Simulation summary

Crystal; Symmetry; Method; Formation energy from the elements [eV per atom]
Y3InS6 (yttrium indium sulfide); R3; DFT-PBEsol; -1.71